Computed values

hybrid DFT (HSE06) run on ordered Sc0.125Al0.875N (space group Cm), point defect In_Al, an ordered alloy, on the 2a site with 4 N neighbours at a mean 1.91 Å (remark: this charge state isn't settled) finished: shortest In–N separation, defect charge +1 = 2.07 Å, In off-site displacement, q = +1 = 0.06 Å, shortest In–N separation, defect charge 0 = 2.09 Å, In off-site displacement, q = 0 = 0.03 Å, shortest In–N separation, defect charge -1 = 2.14 Å, In off-site displacement, q = -1 = 0.16 Å